Calculations on O on an interstitial site at the Shockley partial with a 90° angle between Burgers vector and dislocation line in cubic C (Fd-3m, #227) (Burgers vector 1/6⟨112⟩, line along ⟨110⟩, glide plane (111), core structure: glide set, with the double-period reconstruction, one defect per 10.1 Å of line) with r²SCAN yield a nearest-neighbor distance of O at the dislocation core, charge state 0 of 1.31 Å, a Löwdin charge on O at the dislocation core in charge state 0 of -0.32 e, a separation between the most favourable binding site and the centre of the dislocation core in charge state 0 of 1.5 Å and an excess Voronoi volume, in the undecorated dislocation core, of the lowest-energy site for defect charge 0 of 7.6 %.
With r²SCAN, we obtain for oxygen interstitial at the C-core Lomer edge dislocation in cubic SiC (F-43m, #216) (Burgers vector 1/2⟨110⟩, line along ⟨110⟩, glide plane (001), core structure: 5/7 ring, one defect per 12.3 Å of line) (remark: the crystal between the cell's cores is strongly sheared) a nearest-neighbor distance of O in bulk, q = 0 of 1.40 Å, a Löwdin atomic charge on O in the bulk (q = 0) of -0.58 e and a defect-induced volume change upon relaxation in the bulk, charge 0 of 10.3 Å3.